First-principles data

GGA-PBEsol gives the band of the bend of CH bonded to C and Si (the highest in wavenumber of 3 such; one mode per cell) at the reacting site after the step C2H2(g) → C2H2* (at the two atoms of one dimer (bare Si and bare Si)) on Si(001)-(2×1) surface terminated with hydrogen except at the reaction site (A_cell = 2.4 nm²) (remark: not checked against measurements; the product may have lower forms) an absolute IR intensity A per cell (E-field perpendicular to the surface) of 0.0 km/mol.
LAK on r2SCAN geometries gives an O atom (bonded to 1 Ga and 2 Zn; 2.47 Å from the defect) at an O vacancy (charge 0; the missing O was bonded to 1 In, 2 Ga and 1 Zn; nearest metals Ga at 1.6 Å, In at 1.7 Å, Ga at 2.1 Å, Zn at 2.5 Å and Zn at 3.6 Å) in a-In–Ga–Zn–O with cation ratio In:Ga:Zn = 1:2:1 (remark: such values missed their lab check; a learned potential made the glass) a C_Q(¹⁷O) of 3.80 MHz.
r2SCAN+rVV10 gives the reaction O-H* + MoO2Cl2 → O-MoO2Cl* + HCl at a full inhibitor layer of (diethylamino)trimethylsilane (bound by SiMe3(NEt2) + H* → SiC3H9* + C4H11N; 2.8 per nm²) on amorphous SiO2 with 4.1×10¹⁴ OH/cm² (slab cell with a surface area of 1.45 nm²) (remark: one patch of a glass that a learned potential made; the slab has a lower form) a length of the reacting H–Cl bond in the transition-state structure of 1.50 angstrom, a length of the reacting Mo–O bond in the transition-state structure of 2.00 angstrom, a length of the reacting O–H bond in the transition-state structure of 1.25 angstrom and a length of the reacting Mo–Cl bond in the transition-state structure of 2.92 angstrom.
r2SCAN+rVV10 gives Zn+Ti co-substituted rocksalt GaN (cation-site fractions: 4.17% Zn, 4.17% Ti) (fully relaxed, single Ga44Zn2Ti2N48 SQS) an ECN(N) of 6.0 and an average bond length of N of 2.107 angstrom.
ωB97M-V/C-PCM//B3LYP-D4 predicts that the aqueous cleavage of the Si-O bond of Si(OH)-O at a corner of the cage Si4O6, whose other corners bear H (a cluster model of SiO2) by HF2⁻ (associative pathway, 3 additional explicit waters, etchant concentration 1 mol/L) (remark: this method missed its lab check) has a free energy of activation ΔG_act (25 °C, max. rise from reactants or any prior minimum) of 34.0 kJ/mol and a log10 of the pseudo-first-order Eyring rate constant per bond in s⁻¹ at 25 °C and 1 mol/L etchant of 6.8.
HSE06 (relaxed in HSE06) predicts that F on O's site in amorphous In-Ga-Zn oxide (In:Ga:Zn = 4:1:1) (at an O site originally bonded to Ga at 1.85 Å, Ga at 1.87 Å, In at 2.13 Å) (remark: a learned potential made the glass; not checked against measurements; one site in one model) has an O vacancy filling energy relative to ½F2 (q = 0 empty, q = +1 filled, E_F at the CBM, negative if exothermic) of -4.39 eV and an O vacancy filling energy relative to ½F2 (q = +2 empty, q = +1 filled, E_F at the CBM, negative if exothermic) of -3.81 eV.
r²SCAN predicts that S at the Σ3 (111)[1-10] symmetric tilt grain boundary in fcc Rh (most stable interstitial site, one solute atom per 0.75 nm²) (remark: this method missed its lab check) has an energy of the segregated solute minus that of the solute on a substitutional site in bulk Rh of 0.85 eV.
optB86b-vdW on r2SCAN geometries gives Mo replacing Ti (MoTi) in hexagonal Ti5Si3 in No. 193 (most favorable crystallographically distinct site) (remark: not checked against measurements) a defect formation energy of dissolved Mo, chemical potentials fixed by bulk Mo and bulk Ti of 0.21 eV.
a collision-limit estimate on PBE0-D3(BJ) gives the gas-phase reaction BBr3(NHMe2) → BBr3 + HNMe2 (remark: not checked against measurements) an upper-bound log10 k(p→∞) at 200 °C, with k in s⁻¹ of 3.2, an upper-bound log10 k(p→∞) at 300 °C, with k in s⁻¹ of 5.9 and an upper-bound log10 k(p→∞) at 400 °C, with k in s⁻¹ of 7.8.
RPBE on r2SCAN+rVV10 geometries gives one Fe atom on free-standing pristine monolayer 1H-MoTe2 (remark: not checked against measurements; assumes that the spin changes freely) an out-of-plane migration barrier through the layer, starting at the deepest site of 2.64 eV.
r2SCAN on r2SCAN+rVV10 geometries gives a surface Zn atom (bonded to 3 O, and to O of the adsorbate; 1.3 Å below the adsorbate-free surface's top heavy atom; Zn-O 1.96 to 2.00 Å, Zn-adsorbate O 1.93 Å) beside intact adsorbed acetic acid on (0001) face of wurtzite-structure ZnO after hydroxylation, carrying 5.6 OH bridges per nm² (adsorbate coverage of 0.92 per nm²) (remark: the slab has an unscreened polarization field; at best metastable, as a reacted form is lower; a bond of the surface opens) an atoms-in-molecules (AIM) charge on Zn in the ground state of 1.29 e and a final-state partial charge on Zn from Bader analysis, including the charge of the core hole of 1.88 e.
PBE0-D3(BJ)/SMD//B3LYP-D4 predicts that the aqueous cleavage of the Si-H bond of Si(OH)-H on an edge of a ten-atom cage cut from silicon and capped with H, as on a (100) face (a cluster model of silicon) by HF2⁻ (associative pathway, 3 additional explicit waters, etchant concentration 1 mol/L) (remark: this method missed its lab check) has a free energy of activation ΔG_act (25 °C, max. rise from reactants or any prior minimum) of 74.4 kJ/mol and a log10 of the pseudo-first-order Eyring rate constant per bond in s⁻¹ at 25 °C and 1 mol/L etchant of -0.2.
transition-state theory on optB88-vdW//r2SCAN+rVV10 predicts that the reaction Mo(CO)6 → Mo(CO)5* + CO* at a full inhibitor layer of aniline (bound by aniline → C6H6N* + ½ H2; 2.0 per nm²) on bare W(110) (1.48 nm² cell, gas at 10 Pa) (remark: not checked against measurements; an upper limit; with estimated vibrations) has a log10 γ (γ = reaction probability per collision) at 250 °C of 0.0.
harmonic transition-state theory on RPBE//rev-vdW-DF2 gives *SiF2CH3 → *CH3 + *SiF2 on the Si-terminated (110) facet of Mo5Si3 a log10 of the rate constant of the forward reaction in s⁻¹ at 200 °C of 2.1, a log10 of the rate constant of the forward reaction in s⁻¹ at 300 °C of 4.0, a log10 of the rate constant of the forward reaction in s⁻¹ at 400 °C of 5.2 and a log10(k_rev/s⁻¹) at 300 °C, per site at unit coverages of 4.3.
r2SCAN+rVV10 predicts that Hf0.5Zr0.5O2 (Pca2₁) ((101) thin film under +1% biaxial strain, one quasirandom Hf16Zr16O64 supercell) (remark: not checked against measurements) has a ⟨ε^S⟩, static relative permittivity of 23.8, an ε_zz^S (static, z along the film normal) of 22.2, a mean high-frequency relative permittivity of 4.90, a static dielectric tensor component ε_11 at fixed strain, with 1 along the long axis a of 20.4, a static dielectric tensor component ε_22 at constant strain of 26.5 and a static relative permittivity ε_r along the polar c-axis at constant strain of 24.6.
transition-state theory on r2SCAN+rVV10 gives the reaction O-H* + HfCl4 → O-HfCl3* + HCl on amorphous Al2O3 with 7.2 OH per nm² (1.11 nm² cell, gas at 10 Pa) (remark: this method missed its lab check on sticking probabilities; one patch of a glass that a learned potential made; other bonds change too; the saddle may be that of another motion; the slab has a lower form) a decadic logarithm of the reverse reaction rate constant, k in s⁻¹, at 250 °C of 12.5 and a log10 γ (γ = reaction probability per collision) at 250 °C of 0.0.
ωB97X-D3(BJ) gives gaseous RhO (name: rhodium monoxide) a vibrational zero-point energy of 0.054 eV and an ω_harm of 870 cm^-1.
r²SCAN predicts that Cr-substituted polar orthorhombic ZrO2 with Cr on 12.5% of cation sites and 3.12% of the O sites vacant to compensate it (zero stress, single Zr28Cr4O62 SQS cell, homogeneous polarization switching with polar and spacer layers interchanged) (remark: not checked against measurements) has a polarisation switching barrier of 66.4 meV per formula unit, an energy of the switched state relative to the initial state, with the dopant sites unchanged of 38.1 meV per formula unit and a ferroelectric polarization P_s along c, half of the total reversal 2P_s of 40.7 μC/cm².
GGA-PBEsol predicts that diffusion of the Pt_Au-v_Au complex in Au (path: the lowest for long-range travel) (remark: a rival form or path lies close; this method missed its lab check) has a migration barrier at a hydrostatic volumetric strain of -1.5% of 1.265 eV, a migration barrier at a hydrostatic volumetric strain of +1.5% of 1.168 eV, an E_m at -2% biaxial (111) in-plane strain, most favourable orientation of 1.224 eV, an E_m at +2% biaxial (111) in-plane strain, most favourable orientation of 1.166 eV, a migration energy at -1% strain under uniaxial stress along [100], most favorable orientation of 1.192 eV and a migration energy at +1% strain under uniaxial stress along [100], most favorable orientation of 1.153 eV.
RPBE + transition-state theory with r2SCAN vibrations predicts that orthorhombic Ni5Al3 in No. 65 (0.2 at.% Al excess, a < b) (remark: the same calculation in r2SCAN missed its lab check on diffusion in compounds; a lower path may exist) has an Arrhenius activation energy of the c-axis mass-transport diffusion coefficient of Ni (not the tracer coefficient) at 300 °C of 2.46 eV, a log10 of the mass-transport (non-tracer) diffusion coefficient of Ni along the c axis in cm²/s at 100 °C of -35.1, a log10 of the mass-transport (non-tracer) diffusion coefficient of Ni along the c axis in cm²/s at 300 °C of -23.5 and a log10 of the mass-transport (non-tracer) diffusion coefficient of Ni along the c axis in cm²/s at 400 °C of -20.3.
r²SCAN gives the 10 O atoms (those within 4 Å of the defect) at an O vacancy (charge 0; the missing O was bonded to 2 In and 2 Zn; nearest metals In at 1.4 Å, Zn at 1.8 Å, Zn at 2.6 Å, In at 2.6 Å and Zn at 3.1 Å) in a-In–Ga–Zn–O with cation ratio In:Ga:Zn = 5:1:3 (remark: not checked against measurements; a learned potential made the glass) an average O 1s XPS binding-energy shift (initial-state approximation, referenced to the same atoms without the defect) of 0.12 eV.
RPBE//r2SCAN+rVV10 predicts that the reaction Ca* + 2 F* + 2 Hhfac(g) → Ca vacancy + Ca(hfac)2(g) + 2 HF(g) at a top Ca atom (originally bonded to 7 F) on CaF2 (111) surface (A = 1.52 nm² per surface cell) (remark: r2SCAN+rVV10 missed its lab check on which materials etch) has an overall reaction energy, normalised to the number of atoms removed of 3.40 eV.
r2SCAN+rVV10 gives polar o-ZrO2 co-doped on the cation sublattice with Sc (12.5%) and Ta (12.5%) (zero stress, single Zr24Sc4Ta4O64 SQS, homogeneous polarization switching via the tetragonal phase) (remark: this method missed its lab check; real films switch at far lower fields) an intrinsic coercive field for forward switching, from the steepest slope of the energy path of 10.4 MV/cm and an ideal coercive field from the steepest point of the switching energy profile, backward of 13.4 MV/cm.
r²SCAN gives an H atom (neighbours In at 2.02 Å (which has 5 O), Ga at 2.13 Å (5 O); nearest O at 2.24 and 2.34 Å) with the most spin in its sphere at interstitial H (charge 0; as H on metal; nearest metals In at 2.0 Å, Ga at 2.1 Å, Ga at 2.7 Å, Ga at 2.7 Å and In at 2.8 Å) in non-crystalline InGaZnO4 formed by cooling at 3 kelvin per picosecond (remark: a learned potential made the glass; the structure isn't a minimum in HSE06; this form is never the stable one in HSE06) a s-orbital spin population in the atom's PAW sphere of 0.280 electrons.